DFT results

Within HSE06, the (100) face of orthorhombic Al₄As₃InP₂ [Imm2] (4.0 Å thick film) is found to have an E_vac − E_CBM of 3.3 eV.
The (101̄0) face of beta-CN₂Sr (6.8 Å thick film) was studied in r2SCAN, where its E_vac − E_CBM equals 2.8 eV.
The (010) face of monoclinic Se₂TeZn₃ [Cc] (18.4 Å thick film) was studied in HSE06, where its E_vac − E_CBM equals 3.6 eV.
The (110) face of tetragonal BiIn₂P [I4̄2d] (4.5 Å thick film) was studied in PBEsol, where its E_vac − E_CBM equals 3.6 eV.
Within PBEsol, the (010) face of monoclinic Bi₂Rh [P2₁/c] (6.8 Å thick film) is found to have an E_vac − E_CBM of 4.1 eV.
A N substitutional on O (N_O) in a sheet of Br₂CdO₂Sn₂ (16.7% N doping) was studied in LDA, where its E_vac − E_CBM equals 5.8 eV.
The (010) face of baddeleyite O₂Ti (9.7 Å thick film) was studied in PBEsol, where its E_vac − E_CBM equals 2.2 eV. Experimentally, O2Ti (phase not stated) has an electron affinity of 4.1 eV.
Within PBEsol, an Al substitutional on Mo (Al_Mo) in a sheet of MoTe₂ (6.25% Al doping) is found to have an E_vac − E_CBM of 4.7 eV.
A nanosheet of monoclinic Al₃B₅N₅P₃ [Cm] (1-layer) was studied in mTASK (remark: doubtful), where its E_vac − E_CBM equals 3.2 eV.
Within HSEsol, the (010) face of monoclinic BrLiO₂Po [P2₁/m] (8.2 Å thick film) is found to have an E_vac − E_CBM of 3.4 eV.
The (101̄1) face of trigonal BaSb₂Zn₂ [P3̄m1] (10.5 Å thick film) was studied in r2SCAN, where its E_vac − E_CBM equals 3.2 eV.
The (100) face of tetragonal Cd₄MgS₃Te₂ [I4̄m2] (4.3 Å thick film) was studied in HSE12s, where its E_vac − E_CBM equals 3.5 eV.